First-principles data

Within harmonic transition-state theory on optB88-vdW//rev-vdW-DF2, CNH₂* dissociation to CNH* + H* at the (111) surface of nickel (remark: the same calculation in rev-vdW-DF2 missed its lab check on barriers) is found to have a log10 of the forward rate coefficient in s⁻¹ at 200 °C of -0.7, a log10 of the forward rate coefficient in s⁻¹ at 300 °C of 1.6, a log10 of the forward rate coefficient in s⁻¹ at 400 °C of 3.2 and a 300 °C reverse rate constant per site at unit coverages, log10(k/s⁻¹) of 1.1. Within r²SCAN+rVV10, EtOH adsorbed on hydroxylated wurtzite ZnO(0001), with 5.6 bridging OH per nm² (coverage 0.92 × 10¹⁴ cm⁻², molecular state) (remark: the slab has an unscreened polarization field; at best metastable, as a reacted form is lower in r2SCAN+rVV10; a bond of the surface opens) is found to have a slab deformation energy of 0.83 eV, an E_def(adsorbate) of 0.43 eV, an adsorbate-surface interaction energy relative to the deformed fragments of -2.50 eV and a nonlocal dispersion contribution to the adsorption energy of -0.26 eV. Within DFT (r2SCAN), a free-standing 1.48 nm diameter [100] nanowire of CuAl2 (I4/mcm) (72 atoms per repeat, as Al48Cu24) (remark: partly reconstructed from the ideal cut) is found to have a Fermi-level DOS per atom of 0.279 states/(eV atom). TaBe₁₂ (I4/mmm, #139) (at the r2SCAN equilibrium geometry) was studied in HSE06 + Boltzmann transport with a constant mean free path (remark: the same calculation in r2SCAN missed its lab check), where its Hall carrier concentration nH at 295 K (from the magnitude of the mean RH) equals 2.02 ×10²² cm⁻³ and its Hall mobility at 295 K divided by the mean free path in nm equals 1.93 cm2/V·s. An O atom (bonded to 1 In and 2 Ga; 3.17 Å from the defect) at interstitial H (charge -1; as a hydroxyl; nearest metals Ga at 2.6 Å, Ga at 2.6 Å, In at 2.8 Å, Ga at 3.1 Å and Ga at 3.1 Å) in amorphous In-Ga oxide (In:Ga = 1:5) was studied in DFT (r2SCAN) (remark: not checked against measurements; a learned potential made the glass; metals trap two of the electrons, and in HSE06 such forms are almost never as stable as charge +1; without the cell's charged background, about 0.2 eV higher per unit of positive charge; with the core hole its sign may differ), where its O 1s binding energy shift in the initial-state approximation, relative to the O mean in the pristine film equals 0.08 eV and its initial-state chemical shift of the O 1s XPS binding energy from the same atom's defect-free value equals -0.49 eV. The reaction N-H* + Ru(EtCp)2 → N-Ru(EtCp)* + EtCpH (Ru(EtCp)2 = bis(ethylcyclopentadienyl)ruthenium) at a full inhibitor layer of pivalic acid (bound by tBuCOOH + NH2* → C5H9O2* + NH3; 3.4 per nm²), less one molecule per cell, on a-Si₃N₄ with 4.3 NH₂/nm² and 4.3 NH/nm² (lateral cell area: 1.16 nm²) was studied in ωB97M-V//r²SCAN+rVV10 (remark: not checked against measurements; its edge-sharing tetrahedra may be unusually reactive; one patch of a glass that a learned potential made; the slab has a lower form), where its energy of the adsorbed products relative to the separated reactants equals 2.73 eV and its reaction energy from the separated reactants to the separated products equals 2.32 eV. the second transition state for cleavage of the Ta–O bond in the Ta₂O₅ cluster model TaO(OH)₂-OTaO(OH)₂ by HF₂⁻ in water (3 further explicit waters, etchant at 1 mol/L, a path on which the metal first binds the new group; at this point: Ta-F forms and H transfer) was studied in ωB97M-V/SMD//B3LYP-D4, where its Ta-O Wiberg bond order (bond to the leaving group) equals 0.89, its q_IAO(central Ta) equals 1.97 e and its charge of the departing O atom in the intrinsic atomic orbital basis equals -0.84 e. near-interfacial V_O defect with one F atom added, a-SiO₂ on a-InGaZnO₄, model #2 (within non-crystalline InGaZnO₄, 1.2 Å from interface no. 1) was studied in hybrid DFT (HSE06) (remark: one site in one model; the defect moves or rebonds away from this site; a nearby site is lower; a lower structure may be missing; not checked against measurements), where its Eb(F) referenced to F interstitial 7.0 Å inside a-InGaZnO₄, bound > 0, EF = EV of a-InGaZnO₄ equals -1.59 eV, its E_bind (> 0 if bound) relative to interstitial F 7.0 Å into amorphous InGaZnO₄, EF at mid-gap (a-InGaZnO₄) equals 1.49 eV and its F binding energy relative to interstitial F 7.0 Å into a-InGaZnO₄, positive if bound, EF at the CBM of a-InGaZnO₄ equals 1.49 eV. Within transition-state theory with Eckart tunneling on ωB97M-V//ωB97X-D3(BJ), the protonolysis reaction GeCl₄(g) + HI(g) → GeCl₃I(g) + HCl(g) (remark: this method missed its lab check on rates) is found to have a decadic logarithm of the fraction of reactive collisions in the infinite-pressure limit at 100 °C of -23.8, a decadic logarithm of the fraction of reactive collisions in the infinite-pressure limit at 200 °C of -19.5, a decadic logarithm of the fraction of reactive collisions in the infinite-pressure limit at 300 °C of -16.7 and a decadic logarithm of the fraction of reactive collisions in the infinite-pressure limit at 400 °C of -14.7. an isolated neutral Zn–Zn atom pair (lowest-energy spin-unrestricted solution found) was studied in scalar-relativistic r²SCAN, where its expectation value of S² at a separation of 2 Å equals 0.00, its expectation value of S² at a separation of 2.2 Å equals 0.00, its expectation value of S² at a separation of 2.4 Å equals 0.00, its expectation value of S² at a separation of 2.6 Å equals 0.00 and its expectation value of S² at a separation of 2.8 Å equals 0.00. gaseous AsOI (name: iodooxoarsenic) was studied in r²SCAN-D4//ωB97X-D3(BJ) (remark: not checked against measurements), where its vertical ionization potential equals 9.83 eV, its adiabatic IP equals 9.56 eV and its electron affinity (adiabatic) equals 2.03 eV. the gas-phase reaction AlMe2(hmds) → AlMe2 + hmds (hmds: bis(trimethylsilyl)amido) was studied in CCSD(T)//PBE0-D3(BJ) (remark: not checked against measurements), where its bond dissociation energy at 298 K (as an enthalpy) equals 478.7 kJ/mol. The reaction Br* + H* → HBr(g) (recombinative desorption) at two bonded surface atoms (Ge-Br and Ge-H) on Si(110) surface with all other surface sites capped by H (1.25 nm² slab cell) was studied in r²SCAN+rVV10, where its transition-state interatomic distance of the Br–H bond made in the reaction equals 1.49 Å, its R(Ge-H) in the transition-state geometry, bond broken equals 2.32 Å, its R(Ge-Br) in the transition-state geometry, bond broken equals 2.88 Å and its lower-bound estimate of the transition structure's imaginary frequency equals 55 cm-1. polar orthorhombic (Pca21) ZrO2 with Gd on 6.25% of the cation sites, Sc on 6.25% of the cation sites and compensating vacancies on 3.12% of the O sites (stress-free, one quasi-random Zr28Gd2Sc2O62 cell, lowest unconstrained path found for polarization reversal in 32 formula units) was studied in DFT (LDA) (remark: not checked against measurements; a more distorted form of the stress-free polar phase is lower), where its polarization switching barrier equals 16.4 meV per formula unit. CH₃CH* dissociation to CH₂CH* + H* on the (110) face of the γ phase of TiAl, Al-terminated was studied in optB88-vdW//rev-vdW-DF2 (remark: not checked against measurements), where its surface reaction energy ΔE, each adsorbate in its own cell equals 0.05 eV. Within RPBE//r²SCAN+rVV10, the reaction OH(surface) + 1/2 F2(g) → F(surface) + 1/2 O2(g) + 1/2 H2(g) on m-ZrO₂(-111) with 4.5 bridging OH nm⁻², after F substitution of 4.5 OH nm⁻² (lateral cell area of 1.33 nm²) (remark: not checked against measurements) is found to have an average reaction energy from zero to this coverage of -0.89 eV.